First-principles data

Q: What does HSE12s give for Mo replacing Ir in CsCl-type IrAl (12.5% Mo-doped)?
A: The density of states within about 0.4 eV of the Fermi level is 0.319 states/eV per atom.

Task: estimate the rVV10 result for tetragonal Sc2RuNi (space group P4/mmm, no. 123).
Answer: density of states within about 0.4 eV of the Fermi level 0.450 states/eV per atom

Task: estimate the HISS result for orthorhombic Nb3AlC (space group Cmcm, no. 63).
Answer: density of states within about 0.4 eV of the Fermi level 0.340 states/eV per atom

Task: estimate the r2SCAN meta-GGA result for Sn substituting for Ga (site 1 of 2) in FeIr4ZnGa2 (space group P4/mmm) (1 in 8) (remark: doubtful: the average over energy may be far from the value at the Fermi level itself, and can even change the other way).
Answer: density of states within about 0.4 eV of the Fermi level 0.215 states/eV per atom and spin polarisation near the Fermi level -2.97 %

Task: estimate the rVV10 result for Cd replacing Al (next to 4 Rh and 4 Ru) in tetragonal Ru3RhAl4 (space group P4/mmm, no. 123) (site fraction 1/16).
Answer: density of states within about 0.4 eV of the Fermi level 0.661 states/eV per atom

Task: estimate the DFT (PBEsol) result for Co21Ni2Pt (space group Immm).
Answer: density of states within about 0.4 eV of the Fermi level 1.125 states/eV per atom, spin polarisation near the Fermi level -62.07 %, largest spin moment on one atom 1.686 μB and energy of mixing from Co7Pt and Co7Ni in the Fm-3m structure 0.220 meV/atom

Task: estimate the r2SCAN meta-GGA result for Au6Ag15Zn11Ni (space group Cm).
Answer: density of states within about 0.4 eV of the Fermi level 0.281 states/eV per atom

Q: What does HSE06 hybrid DFT give for Au replacing Pd in orthorhombic La5PdCu2 (space group Fmmm, no. 69) (site fraction 1/4)?
A: The density of states within about 0.4 eV of the Fermi level is 0.979 states/eV per atom.